DFT results

Crystal	Space group	Case	Theory	Remark	Result
clean anatase TiO2(101) surface	-	surface Ti atom (bonded to 5 O, and to N of the adsorbate; 0.5 Å below the adsorbate-free surface's top heavy atom) beside the adsorbed product of the step Hf(NMe2)4 → Hf(NMe2)3* + NMe2*, coverage 0.86 per nm²	r2SCAN on r2SCAN+rVV10 geometries	the product may have lower forms; less sure, as electrons probably drifted into a level that the hole pulls down	Q_Bader of Ti (final state, incl. core-hole charge) 2.02 e
bare TiN(100)	-	surface Ti atom (bonded to H and 5 N; 0.1 Å below the adsorbate-free surface's top heavy atom; one of 2 alike) beside intact adsorbed SiH4, coverage 0.86 per nm²	r2SCAN on r2SCAN+rVV10 geometries	-	ground-state partial charge on Ti from Bader analysis 1.83 e; Q_Bader of Ti (final state, incl. core-hole charge) 1.45 e
monoclinic HfO2(001) between Ti3AlC(001) electrodes	-	Ti atom (bonded to 1 C at 2.10 Å, 1 O at 2.54 Å, 3 Al at 2.82 to 2.91 Å and 1 Hf at 3.27 Å; in the electrode's outer plane) in a stack	r²SCAN	one small model of the interface; the stack's own moments are left out	Bader partial charge q of titanium (ground state) 1.05 e
metal-insulator-metal stack of monoclinic (010) HfO2 with (001) TiN electrodes	-	Ti atom (bonded to 6 N at 1.90 to 2.33 Å; bonded to the added N; in the electrode's outer plane) at N on O's site (2.1 Å into the monoclinic HfO2(010) from the electrode's outer plane) in a stack	r²SCAN	one small model of the interface; the stack has a lower, rebuilt form; includes a wider rearrangement of the stack; atoms move off their sites	Bader partial charge q of titanium (ground state) 1.97 e
one Ti atom on free-standing monolayer 1H-WS2 with one S vacancy in the upper face	-	where it lands from below	r2SCAN+rVV10	-	net atomic charge of Ti from Bader analysis 1.27 e; Hirshfeld moment on Ti 1.88 μB; net spin magnetization 2 μB; closest Ti–S distance 2.34 angstrom; closest Ti–W distance 3.06 angstrom
bare C54-TiSi2(001)	-	surface Ti atom (bonded to 8 Si, and to O of the adsorbate; level with the adsorbate-free surface's top heavy atom; one of 2 alike) beside intact adsorbed acetylacetone (enol), coverage 0.64 per nm²	r2SCAN on r2SCAN+rVV10 geometries	the thin slab distorts; the surface is metastable, as it has a lower form	ground-state partial charge on Ti from Bader analysis 1.33 e; Q_Bader of Ti (final state, incl. core-hole charge) 0.94 e; spread of the Ti 2p3/2 initial-state shifts across like atoms (highest minus lowest) 0.09 eV
Cu	Fm-3m	Ti replacing Cu at the peak of the γ-surface path for a 1/2[1-10] displacement on (110)	r²SCAN	-	titanium Bader net charge at the nearest site to the fault plane 1.39 e; d_min(Ti–X) at the site nearest the fault plane, X = any neighboring atom 2.391 angstrom; net atomic charge of Ti from Bader analysis, far from the fault 1.38 e; Ti nearest-neighbour distance far from the fault plane 2.565 angstrom; relaxation volume far from the fault 5.1 Å3
isolated Ti atom on defective free-standing ML 1T-HfS2 (one V_S, upper S sublayer)	-	where it lands from above	r2SCAN+rVV10	-	net atomic charge of Ti from Bader analysis 0.79 e; Hirshfeld moment on Ti 1.75 μB; net spin magnetization 2 μB; closest Ti–S distance 2.43 angstrom; closest Ti–Hf distance 2.95 angstrom